{"compound": "Na2SrCoV2O8", "space_group": "P21/c", "method": "r2SCAN+U", "electrons per atom (filled shells, Co 3d)": 7.1, "band centre from the valence band top (filled shells, Co 3d) [eV]": -2.42, "electrons per atom (filled shells, V 3d)": 3.0, "band centre from the valence band top (filled shells, V 3d) [eV]": -3.64, "electrons per atom (filled shells, O 2p)": 5.0, "band centre from the valence band top (filled shells, O 2p) [eV]": -2.66}
{"compound": "Au6SnBi", "space_group": "Pmm2", "method": "r2SCAN meta-GGA", "electrons per atom (filled shells, Bi 6s)": 2.0, "band centre from the Fermi level (filled shells, Bi 6s) [eV]": -11.12, "electrons per atom (filled shells, Bi 6p)": 3.2, "band centre from the Fermi level (filled shells, Bi 6p) [eV]": -3.79}
{"compound": "CsCd(SCN)3", "space_group": "P2_1/c", "method": "r2SCAN meta-GGA", "electrons per atom (filled shells, Cs 5p)": 6.0, "band centre from the valence band top (filled shells, Cs 5p) [eV]": -6.94, "electrons per atom (filled shells, Cd 4d)": 10, "band centre from the valence band top (filled shells, Cd 4d) [eV]": -7.15, "electrons per atom (filled shells, C 2p)": 2.1, "band centre from the valence band top (filled shells, C 2p) [eV]": -3.85}
{"compound": "LaCuSnS3", "space_group": "P2_1/m", "method": "r2SCAN meta-GGA", "electrons per atom (filled shells, La 5d)": 1.8, "electrons per atom (filled shells, La 4f)": 0.2, "band centre from the valence band top (filled shells, La 4f) [eV]": -2.15, "electrons per atom (filled shells, Cu 3d)": 9.7, "band centre from the valence band top (filled shells, Cu 3d) [eV]": -2.11, "electrons per atom (filled shells, Sn 5s)": 1.9}
{"compound": "C5H11NO2", "space_group": "Pnma", "method": "r2SCAN+rVV10", "electrons per atom (filled shells, N 2p)": 2.4, "band centre from the valence band top (filled shells, N 2p) [eV]": -5.97}
{"compound": "Zr2Cu3Zn4", "space_group": "Fmmm", "method": "r2SCAN meta-GGA", "electrons per atom (filled shells, Zr 4d)": 3.6, "band centre from the Fermi level (filled shells, Zr 4d) [eV]": -2.27, "electrons per atom (filled shells, Cu 3d)": 9.7, "band centre from the Fermi level (filled shells, Cu 3d) [eV]": -3.41, "electrons per atom (filled shells, Zn 3d)": 9.9, "band centre from the Fermi level (filled shells, Zn 3d) [eV]": -7.82}
{"compound": "PdGe12Si16P3", "space_group": "P1", "method": "r2SCAN meta-GGA", "electrons per atom (filled shells, Pd 4d)": 9.2, "band centre from the Fermi level (filled shells, Pd 4d) [eV]": -3.80, "electrons per atom (filled shells, Ge 4s)": 1.3, "band centre from the Fermi level (filled shells, Ge 4s) [eV]": -9.87, "electrons per atom (filled shells, Ge 4p)": 2.7, "band centre from the Fermi level (filled shells, Ge 4p) [eV]": -4.37}
{"compound": "Ca3MgCu2", "space_group": "C2/m", "method": "r2SCAN meta-GGA", "electrons per atom (filled shells, Cu 3d)": 9.9, "band centre from the Fermi level (filled shells, Cu 3d) [eV]": -3.18}
{"compound": "Ba6Rh2Se", "space_group": "Pnnm", "method": "r2SCAN meta-GGA", "electrons per atom (filled shells, Ba 5p)": 6.0, "band centre from the Fermi level (filled shells, Ba 5p) [eV]": -14.13, "electrons per atom (filled shells, Rh 4d)": 9.1, "band centre from the Fermi level (filled shells, Rh 4d) [eV]": -1.68, "electrons per atom (filled shells, Se 4p)": 5.4, "band centre from the Fermi level (filled shells, Se 4p) [eV]": -3.39}
{"compound": "Au5In2Ge", "space_group": "P1", "method": "r2SCAN meta-GGA", "electrons per atom (filled shells, Ge 4s)": 1.8, "band centre from the Fermi level (filled shells, Ge 4s) [eV]": -7.96, "electrons per atom (filled shells, Ge 4p)": 2.6, "band centre from the Fermi level (filled shells, Ge 4p) [eV]": -3.81}
{"compound": "Rb3AgGe4", "space_group": "Pmmn", "method": "r2SCAN meta-GGA", "electrons per atom (filled shells, Rb 4p)": 6.0, "band centre from the valence band top (filled shells, Rb 4p) [eV]": -12.14, "electrons per atom (filled shells, Ag 4d)": 9.8, "band centre from the valence band top (filled shells, Ag 4d) [eV]": -4.33, "electrons per atom (filled shells, Ge 4s)": 1.6, "band centre from the valence band top (filled shells, Ge 4s) [eV]": -7.11}
{"compound": "Sr2RhCu3Sb4", "space_group": "P-4m2", "method": "r2SCAN meta-GGA", "electrons per atom (filled shells, Rh 4d)": 8.6, "band centre from the Fermi level (filled shells, Rh 4d) [eV]": -2.17, "electrons per atom (filled shells, Cu 3d)": 9.8, "band centre from the Fermi level (filled shells, Cu 3d) [eV]": -3.37, "electrons per atom (filled shells, Sb 5s)": 1.7, "band centre from the Fermi level (filled shells, Sb 5s) [eV]": -9.77}